Simulation summary

β-Si3N4(0001) with 6.0 NH2 and 6.0 NH per nm², C atom (in C7H9Ru; bonded to 2 H and 2 C) of the adsorbed product of the step N-H* + Ru(EtCp)2 → N-Ru(EtCp)* + EtCpH, coverage 0.67 per nm² / HSE06 ΔSCF on r²SCAN+rVV10 geometries (remark: not checked against measurements; the product may have lower forms) / core-level C 1s binding-energy shift (relative to C bonded to 2 H and 2 C in gaseous Ru(EtCp)2) -1.02 eV
methylated a-SiO2 slab modeling SiOCH, bearing 2.8 Si-CH3 groups and 1.4 OH groups per nm², reaction O-H* + Ru(EtCp)(NC4H4) → O-Ru(EtCp)* + pyrrole (Ru(EtCp)(NC4H4) = (ethylcyclopentadienyl)(pyrrolyl)ruthenium) at a full inhibitor layer of acetic acid (bound by AcOH + OH* → C2H3O2* + H2O; 0.7 per nm²), supercell area 1.45 nm², p_gas = 10 Pa / transition-state theory on HSE06-D3(BJ)//r²SCAN+rVV10 (remark: not checked against measurements; one patch of a glass that a learned potential made; the slab may have a lower form; with estimated vibrations) / kB T² d ln k_des/dT for the gaseous product at 250 °C 0.75 eV / log10 of the desorption rate constant of the gaseous product in s⁻¹ at 250 °C 10.2
(111) surface of copper carrying 1.1 Cl per nm² on the terrace, etch step *CuCl + *Cl → CuCl2(g) (the Cu is an adatom, and takes Cl from the terrace), simulation cell with a 0.88 nm² cross-section parallel to the surface / RPBE//r²SCAN+rVV10 (remark: not checked against measurements) / reaction energy to the adsorbed products, before desorption -0.27 eV
Cl on Se's site in free-standing monolayer WSe2 (2H) under 2% biaxial tension / rev-vdW-DF2 (remark: depends on the cell's size; a carrier spreads over the cell; such values missed their lab check) / (+1/0) level relative to the valence band maximum 0.97 eV / (+1/0) level's depth below the conduction band minimum 0.40 eV / (+1/0) transition level referenced to vacuum -4.43 eV
In-Ga-Zn oxide (amorphous, 4:2:3 metal atomic ratio), In atom (neighbours O at 2.10, 2.19, 2.28, 2.32 and 2.42 Å; H at 1.77 Å; nearest metal Ga at 3.10 Å; 1.77 Å from the defect) at interstitial H (charge -1; as H on metal; nearest metals In at 1.8 Å, In at 2.2 Å, Zn at 2.4 Å, In at 2.5 Å and In at 3.1 Å) / HSE06 on r²SCAN geometries (remark: such values missed their lab check, which had only other elements; a learned potential made the glass; usually not the lowest form at this charge) / C_Q (e²qQ/h) of ¹¹⁵In -406 MHz / ηQ 0.25
oxidation of SiH(GeH3)2-H (a cluster analogue of SiGe) at its Si-H bond by ethaneperoxoic acid in aqueous media, extra explicit H2O: 3, etchant: 1 mol/L, mechanism: one-step oxidation / ωB97M-V/C-PCM//B3LYP-D4 (remark: this method missed its lab check; the change with temperature is unreliable; B3LYP-D4 and ωB97M-V disagree, so the saddle may be misplaced; probably too high, as this functional overestimates saddles with a long O-O bond) / log10 of the pseudo-first-order Eyring rate constant per bond in s⁻¹ at 80 °C and 1 mol/L etchant -12.0
reaction RhCp(CO)2* → Rh(cyclo[CCHCHCHCH])(CO)2* + H* on Rh(111) precovered with 5.7 CO per nm², 1.57 nm² of surface per periodic cell / r²SCAN+rVV10//rev-vdW-DF2 (remark: this method puts whole depositions too far uphill; the slab's lower magnetic state isn't used) / ΔE_rxn (species adsorbed separately) -0.76 eV
a-Al2O3 with a surface OH coverage of 7.2 per nm², trimethylaluminium adsorbed on a full inhibitor layer of bis(dimethylamino)dimethylsilane (bound by SiMe2(NMe2)2 + H* → SiC4H12N* + C2H7N; 1.8 per nm²), cell footprint 1.11 nm² / r²SCAN+rVV10 (remark: not checked against measurements; one patch of a glass that a learned potential made; the slab has a lower form) / energy change on adsorption of the intact molecule (negative if bound) -1.70 eV
In-Ga-Zn oxide (amorphous, 1:4:1 metal atomic ratio), O atom (bonded to 2 Ga and 1 Zn at 1.82 to 1.94 Å), melt-quench model no. 1, without defects / HSE06 on r²SCAN geometries (remark: such values missed their lab check; a learned potential made the glass) / ¹⁷O quadrupolar coupling constant C_Q 5.82 MHz
Al3Ti (space group I4/mmm, No. 139), Ni impurity, Δμi ≤ 0 and vacancy E_f ≥ 0 as the only bounds on the rich limits, no limits from other compounds / DFT (r2SCAN) (remark: this method missed its lab check; this route is in doubt) / equilibrium Ea for Al-vacancy-assisted diffusion from the ground-state site, Ti-rich 3.10 eV / equilibrium Ea for Al-vacancy-assisted diffusion from the ground-state site, Al-rich 4.59 eV
Mo (space group Im-3m, No. 229), freestanding 0.73-nm-thick (111)-oriented thin film, 8-atomic-layer slab, ordered Cl adsorption on the top side at a coverage of 5.8 × 10¹⁴ atoms/cm² / RPBE on rescaled r²SCAN geometries / density of states at the Fermi energy per conductor atom 0.939 states/(eV atom)
clean W(110), reaction Si(OH)(OtBu)3 → Si(OtBu)3* + OH* (Si(OH)(OtBu)3 = tris(tert-butoxy)(hydroxy)silane), supercell area 1.13 nm², p_gas = 10 Pa / transition-state theory on r²SCAN+rVV10 (remark: this method missed its lab check on sticking probabilities; crowded by its periodic images; the adsorbed molecule has a nearly broken bond; the product can fall back, so it assumes a further step that takes 1 s; the saddle may be that of another motion) / log₁₀ of the net reaction rate per surface site (s⁻¹) at 150 °C, side reactions ignored 4.2 / log₁₀ of the net reaction rate per surface site (s⁻¹) at 250 °C, side reactions ignored 4.1 / log₁₀ of the net reaction rate per surface site (s⁻¹) at 350 °C, side reactions ignored 4.0 / log₁₀ of the net reaction rate per surface site (s⁻¹) at 450 °C, side reactions ignored 2.0
Ni12Y2As7 (space group P-6, No. 174), after r2SCAN structural relaxation / DFT (r2SCAN) / (ρ₀λ)_a, constant mean free path 49.1 ×10⁻¹⁶ Ω m² / ρ₀λ product along c (constant mean free path approximation) 14.4 ×10⁻¹⁶ Ω m² / ρ0λ from the directionally averaged conductivity in the constant-mean-free-path approximation 27.2 ×10⁻¹⁶ Ω m²
H atom transfer from adsorbed CH3NCH2 to the Al-terminated Al3Ta(110) surface, leaving CH3NCH* / RPBE//rev-vdW-DF2 / Ea from the adsorbed reactant 0.97 eV / transition-state level on the energy profile, with the gas-phase reactant as zero 0.30 eV
H–Si(100)(2×1) with one Si–H bond per dimer atom, band of the twist of CH2 bonded to C and Si (mixed with the rock of CH3 bonded to C; the higher in wavenumber of 2 such; one mode per cell) at the reacting site after the step Si-H* + Si(nPr)Cl3 → Si-Si(nPr)Cl2* + HCl, cell covering 1.2 square nanometres / DFT (PBEsol) (remark: not checked against measurements; the product may have lower forms; rough, from few k-points) / integrated IR absorption intensity per cell, summed over both in-plane polarisations 7.5 km/mol
the reaction Al(CH3CH(CH2)CH3)(CH2CHCH2)* → Al(CH2CHCH2)* + CH3CH(CH2)CH3* on Al/Co-terminated CoAl(110) / harmonic transition-state theory on r²SCAN+rVV10//rev-vdW-DF2 (remark: the same calculation in rev-vdW-DF2 missed its lab check on barriers; the slab's lower magnetic state isn't used) / base-10 logarithm of the forward reaction rate constant in s⁻¹ at 200 °C 2.3 / base-10 logarithm of the forward reaction rate constant in s⁻¹ at 300 °C 3.9 / base-10 logarithm of the forward reaction rate constant in s⁻¹ at 400 °C 5.1 / log10 of the reverse rate constant in s⁻¹ at 300 °C, per site at unit coverages 3.5